formula; symmetry; system; method; remark; result
AgAlSeS; I212121; -3% isotropic strain within the (001) plane; DFT (PBEsol); -; "unit-cell parameter a 5.515 Å; cell parameter along the b axis 5.668 Å; cell parameter along the c axis 11.21 Å; ρ_calc 4.661 g/cc; avg. NN distance r_NN 2.349 Å; shortest Al–X distance (X in the first shell) 2.270 Å"
W3PtS2Se6; P3m1; +2.25% [1-100]/[0001] shear strain; GFN1-xTB (tight binding); -; density of states within about 0.4 eV of the Fermi energy 0.216 states/eV per atom
Mn4InGaO7; P63/mmc; -; PBE+U; -; calculated k-mesh bandgap (can be wider than the actual bandgap, values under 0.1 eV given as 0) 0.15 eV
Pt10HgPbSi2; Pmmm; -1% biaxial strain in the (100) plane; DFT (PBEsol); -; "unit-cell parameter a 4.007 Å; cell parameter along the b axis 7.089 Å; cell parameter along the c axis 7.831 Å; ρ_calc 18.03 g/cc; avg. NN distance r_NN 2.538 Å; shortest Pt–X distance (X in the first shell) 2.416 Å"
SnCdSeTe; P4/mmm; -; PET-OMAD-S (machine-learned potential); -; ΔE_f -0.3 eV atom⁻¹
Ag3Cu3In2; Pm; -; PET-OMAD-S (machine-learned potential); -; lowest ω_opt(Γ) (< 0 if imaginary) 58.43 cm-1
ZrTiSe4; -; sheet; DFT (PBE); doubtful; density of states within about 0.2 eV of the Fermi energy 0.166 states/eV per atom
ordered ZnS0.625Se0.375; P3m1; -1% [1-100] uniaxial strain; GLLB-SC; -; directionally averaged hole effective mass (harmonic mean) 0.490 m_0